Calculated properties

orthorhombic Ti2Si3Se (Cmcm) was studied in r2SCAN, where its elastic shear modulus equals 87 GPa and its modulus of elasticity in tension equals 207 GPa.

Within r2SCAN, the tetragonal TiNi6Pt4ZnAl8 (1110) surface (I4/mmm) is found to have a r²SCAN adsorption energy E_ads of molecularly adsorbed CH4 of -0.25 eV.

monoclinic CeZr3C2N2 (P2_1/m) was studied in PBEsol, where its elastic shear modulus equals 144 GPa and its modulus of elasticity in tension equals 354 GPa.

Within GW (G0W0 from r2SCAN), La5Nd3O12 (P3m1) (start: r²SCAN) (remark: 4f levels left out) is found to have a calculated bandgap energy of 5.70 eV.

Within r2SCAN, the triclinic La3AcSi4O13 (001) surface (P-1) is found to have a γ_surf of 0.75 J m-2.

Within r2SCAN, the hexagonal Ho3CuSiSe7 (10-10) surface (P6_3) (remark: 4f levels left out) is found to have an ionization potential of 5.58 eV.

Within r2SCANh, orthorhombic rubidium mercury hydride Rb2HgH4 (Fddd) is found to have a mean atomic volume of 21.9 Å³ per atom.

Within r2SCAN, triclinic Ba4Zn3GeF16 (P1) is found to have a formation energy per atom of -3.33 eV/atom.

Within r2SCAN, YCo3Al2 (P6222) is found to have a formation energy per atom of -0.32 eV/atom.

Within r2SCAN, CaPa3N4 (Cmmm) (no spin) is found to have a mean atomic volume of 15.0 Å³ per atom.

the monoclinic intermetallic CaAgTlIn (100) surface (P2_1/m) was studied in the study of adsorption in HSE06 (starting from r2SCAN's structures), where its HSE06 adsorption energy of H equals -0.09 eV, its CO adsorption energy (HSE06) equals -0.61 eV and its difference in adsorption energy (H minus CO) at the HSE06 level equals 0.51 eV.

Within HSEsol, monoclinic Cu16Zn8Sn8OTe7Se24 (Cm) is found to have a mean atomic volume of 23.5 Å³ per atom.

Within r2SCAN, Sr2AgSF3 (P4/nmm) is found to have a formation energy per atom of -3.11 eV/atom.

The (110) surface of NiAlGe (F-43m) (no spin) was studied in r2SCAN, where its WF equals 4.73 eV.

Within r2SCAN, the monoclinic NaAgAu2Ti2O6 (100) surface (C2/m) (against: water) is found to have a depth of the valence band maximum below the vacuum level in semilocal DFT of 5.17 eV and an electron affinity (semilocal DFT) of 3.95 eV.

monoclinic Ca3Mn2(CN2)5 (C2/m) was studied in r2SCAN+rVV10, where its largest site-resolved magnetic moment equals 4.19 μB, its magnetization equals 0.00 T and its energy change from FM to the most stable non-FM ordering equals -32 meV per magnetic atom.

Within the study of a defect (r2SCAN, along one configuration coordinate), the point defect Ni_Cu in trigonal KCuMgSnS4 (P3_1) is found to have a room-temperature linewidth of the acceptor emission band of 0.30 eV and a Huang-Rhys factor of the defect of 9.1.

triclinic Mn11GaGe11O33(BO3) (P1) was studied in r2SCANh, where its calculated bandgap energy equals 2.18 eV.

Within r2SCAN+rVV10, Sr2Ta2O7 (Fd-3m) is found to have a net magnetic moment μ of 0.00 μB/atom.

tetragonal cesium magnesium bromide Cs2MgBr4 (I4/mmm) was studied in HSE06, where its calculated lowest direct bandgap equals 5.23 eV.

monoclinic cesium tantalum tin antimonide CsTa3SnSb2 (C2/m) was studied in r2SCAN+rVV10, where its mean atomic volume equals 26.6 Å³ per atom.

Within r2SCAN, without spin-orbit coupling, over all directions, orthorhombic bismuth gallium oxide Bi3GaO6 (Cmc2_1) is found to have a conduction-band effective mass of 0.96 mₑ.

rhombohedral intermetallic MnFe3Co4 (R-3m) was studied in r2SCAN, where its calculated bandgap energy equals 0.00 eV.

tetragonal vanadium sulfide V3S (P4_2/nbc) was studied in r2SCAN, where its formation energy per atom equals -0.63 eV/atom.